Calculated properties

[DFT-r2SCAN] RbBa₂Al₅Si₃O₁₆ (P1, triclinic), (120) slab (remark: may be polar): surface energy γ = 1.3 J m-2
[DFT-r2SCAN] Ca3Sc4O8 (P4332), (110) surface: surface energy γ = 1.2 J m-2
[r2SCAN+rVV10] Cs3TaTe4 (Pnma), (011) surface: surface energy γ = 0.2 J m-2
[DFT-r2SCAN] KLiO₂ (P6₃/mmc, hexagonal), (101̄1) slab, differently terminated (remark: may be polar): surface energy γ = 0.5 J m-2
[DFT-r2SCAN] hexagonal Y2O2S (P-3m1), (01-11) surface: surface energy γ = 0.8 J m-2
[DFT-r2SCAN] Li2Ti3Pd2AuIn3 (I-4m2), (116) surface: surface energy γ = 1.6 J m-2
[r2SCAN+rVV10] Al3Sb4 (R3m), (11-20) surface: surface energy γ = 0.7 J m-2
[r2SCAN+U] CaMnO3 (Pnma), (120) surface: surface energy γ = 1.6 J m-2